DFT results

BiTeS in C2/m, (20-1) surface, ending in S over Te / r2SCAN+rVV10 / surface energy: 0.27 J m⁻²
Ti2AlN in R3m, (10-11) surface, ending in Ti over N and, on the other side, ending in Ti over Al / DFT (r2SCAN) / mean surface energy γ: 2.51 J m⁻² / isotropic part of the mean tensile surface stress: 0.9 N/m
PrPd2Si2 in I4/mmm, (001) surface, ending in Si over 2 Pd / DFT (r2SCAN) / E_vac − EF: 4.70 eV
monoclinic Ag₂CdSiTe₂Se₂ in C2, no. 5, vacancy on the Se sublattice / r2SCAN+rVV10 with HSE06 band edges / (0/−) level relative to the valence band maximum: 1.09 eV / (0/−) level's depth below the conduction band minimum: 0.24 eV
monoclinic C₇H₄O₃Pb in P2₁/c, no. 14 / r2SCAN+rVV10 / layer exfoliation energy: 14.1 meV/Å^2 / per-atom exfoliation energy: 17 meV atom⁻¹ / monolayer IP: 5.22 eV
palmierite-type barium phosphate, Ba-site Eu, crystallographic site 3a located at 0, 0, 0 / r2SCAN with HSE06 band edges / number of unpaired spins in charge state +1: 6 / number of unpaired spins in charge state 0: 7
tetragonal silver zinc aluminum sulfide AgZn₂AlS₄ in I4̄2m, no. 121, Zn-site Ni, under the most favorable growth conditions for the defect / r2SCAN with HSE06 band edges / formation energy with the Fermi level at midgap: 0.36 eV
monoclinic magnesium cadmium selenide Mg₂CdSe₃ in Cc, no. 9, Cd-on-Se antisite defect, crystallographic site 4a located at 0.37, 0.09, 0.12 / DD-RSH-CAM / (4+/3+) level relative to the valence band maximum: 0.47 eV / (4+/3+) level's depth below the conduction band minimum: 3.19 eV / (3+/2+) level relative to the valence band maximum: 0.63 eV / (3+/2+) level's depth below the conduction band minimum: 3.04 eV / (2+/+) level relative to the valence band maximum: 2.45 eV / (2+/+) level's depth below the conduction band minimum: 1.22 eV
tetragonal ordered Mg₀.₅Cd₀.₅Se in P4̄m2, no. 115, Se-on-Cd antisite defect / r2SCAN+rVV10 with HSE06 band edges / (−/2−) level relative to the valence band maximum: 1.99 eV / (−/2−) level's depth below the conduction band minimum: 0.50 eV
cubic ordered In₀.₇₅Al₀.₂₅As in P4̄3m, no. 215, As-on-Al antisite defect / DD-RSH-CAM / ZPL (e⁻ capture at q = +2): 0.59 eV / structural relaxation energy after a defect of charge +2 captures an electron: 0.18 eV / mean energy of the phonons coupled to electron capture by a center of charge +2: 24 meV / lower limit on the Huang–Rhys factor for electron capture by a center of charge +2: 7.4 / classical barrier for electron capture by multiphonon emission at a center of charge +2: 0.24 eV / free-to-bound emission peak (radiative electron capture, initial q = +2): 0.41 eV
tetragonal strontium tungstate in P4/nbm, no. 125, O interstitial, under the most favorable growth conditions for the defect / r2SCAN with HSE06 band edges (remark: further charges may be stable) / defect formation energy of the +2 charge state for EF at the valence band edge: 1.08 eV / defect formation energy of the +1 charge state for EF at the valence band edge: 1.49 eV / defect formation energy of the 0 charge state for EF at the valence band edge: 2.77 eV / defect formation energy of the -1 charge state for EF at the valence band edge: 5.51 eV / defect formation energy of the -2 charge state for EF at the valence band edge: 8.17 eV
orthorhombic cesium sodium titanium oxide CsNaTiO₃ in Cmcm, no. 63, Cs-site Ba, under the most favorable growth conditions for the defect / r2SCAN with HSE06 band edges (remark: further charges may be stable) / formation energy with the Fermi level at midgap: -0.93 eV
hexagonal strontium hexaaluminate in P6₃/mmc, no. 194 / DFT (r2SCAN) / volume: 9.2 Å3/atom
rock-salt rubidium hydride, vacancy on the Rb sublattice / hybrid DFT (HSE06) / (+/−) level relative to the valence band maximum: 2.06 eV / (+/−) level's depth below the conduction band minimum: 1.85 eV
CrPSe3S in C2/m, (111) surface, ending in Se over CrS, from the bulk band edges / r2SCAN+rVV10 / valence band maximum below the vacuum level: 5.54 eV
Ni2AlO4 in Fd-3m, (111) surface, ending in half a plane of Ni over Al / DFT (r2SCAN) / mean in-plane tensile surface stress: -1.6 N/m